Simulation summary

We ran HSEsol on the niobium tungsten molybdenum sulfide NbW₂Mo₂S₁₀ (#8) and found that its calculated band gap E_g is 0.00 eV.
When Cr2Mn3Al (P4/mmm) is calculated with DFT (r2SCAN), the calculated band gap E_g is 0.00 eV.
When the (100) surface of SrS3 (Aea2) (6.7 Å film) is calculated with optB88-vdW, the calculated band gap E_g is 0.96 eV.
When a film, in (110) orientation, of ZrCu₂In intermetallic (approx. thickness 9 Å, Ag instead of the outermost Cu) is calculated with HISS, the calculated band gap E_g is 0.00 eV.
When BaCaB₄F₁₆ (#12) is calculated with SOGGA, the calculated band gap E_g is 7.77 eV.
When the (112̄0) face of LaRuSbO₆ (#149) (5.3 Å slab) is calculated with PBEsol+DMFT, the calculated band gap E_g is 0.29 eV.
We ran MS1 on the (100) face of yttrium rhodium arsenide YRh₂As₂ (#129) (8.3 Å slab) and found that its calculated band gap E_g is 0.00 eV.
When the (001) face of barium copper oxide Ba₂CuO₄ (#139) (19.1 Å slab) is calculated with PBEsol+DMFT, the calculated band gap E_g is 0.00 eV.
We ran DFT-LDA on the (010) face of B19′ TiPd (13.6 Å slab) and found that its calculated band gap E_g is 0.00 eV.
We ran DFT (r2SCAN) on MgAg₂Cu intermetallic (#225) and found that its calculated band gap E_g is 0.00 eV.
When NiCu₃Al₃ intermetallic (#160) is calculated with DFT (PBEsol), the calculated band gap E_g is 0.00 eV.
We ran DFT (r2SCAN) on Zr₂PtPd intermetallic (#31) and found that its calculated band gap E_g is 0.00 eV.
We ran DFT (PBEsol) on the (010) face of Ba₂ZnNAs (#11) (4.1 Å slab) and found that its calculated band gap E_g is 0.88 eV.
We ran hybrid DFT (HSE06) on the hafnium cobalt silicide HfCoSi (#139) and found that its calculated band gap E_g is 0.00 eV.
We ran DFT (r2SCAN) on Zr₃Pt₃Zn₂Ga intermetallic (#38) and found that its calculated band gap E_g is 0.00 eV.
In experiments on PbSnS3 (Pnma), the band gap is 1.05 eV (orthorhombic). We ran hybrid DFT (HSE06) on suredaite (PbSnS₃) and found that its calculated band gap E_g is 1.49 eV.
We ran DFT (r2SCAN) on MnNi₆Ga intermetallic (#123) and found that its calculated band gap E_g is 0.00 eV.
When Ti₆CuTeSe (#174) is calculated with HSEsol+SOC, the calculated band gap E_g is 0.00 eV.
When the barium iridium arsenide BaIrAs₂ (#63) is calculated with HSE12, the calculated band gap E_g is 0.00 eV.
When the (112̄0) face of MgSc₄PdCu₂ intermetallic (#166) (11.7 Å slab) is calculated with hybrid DFT (HSE06), the calculated band gap E_g is 0.00 eV.
We ran hybrid DFT (HSE06) on the (112̄0) face of LaRhCuZn intermetallic (#160) (8.5 Å slab) and found that its calculated band gap E_g is 0.00 eV.
When LuRhSn intermetallic (#189) is calculated with HSE12s, the calculated band gap E_g is 0.00 eV.
When In3Au2P5 (C2/m) is calculated with PBEsol+D3(BJ), the calculated band gap E_g is 0.00 eV.
We ran PBEsol+D3(BJ) on the (100) face of Au₂In₂Bi intermetallic (#36) (6.4 Å slab) and found that its calculated band gap E_g is 0.00 eV.